Calculated properties

With r²SCAN, we obtain for C40 vanadium disilicide a density of 4.746 g/cm³, a mean distance to the nearest neighbour of 2.472 Å, a lattice constant a of 4.532 Å, a lattice constant c of 6.322 Å and a mean distance from the V site to its 10 nearest neighbours of 2.565 Å. Measurements on it find a density of 4.63 g/cm³ (C40) and a = 4.562, c = 6.359 Å (hexagonal, CrSi2 type).

Calculations on HfCuGa [Immm] with vdW-DF2 yield a density of states within about 0.2 eV of the Fermi level of 0.646 states/eV per atom.

Calculations on AuAlSe₂ [#122] with r²SCAN (remark: doubtful) yield a mean electronic relative permittivity of 8.402 and a long-wavelength refractive index (mean over directions) of 2.899.

Calculations on Ba2AgAs [R3m] with r²SCAN (remark: doubtful) yield a hole mass (harmonic mean over directions) of 1.078 m_e.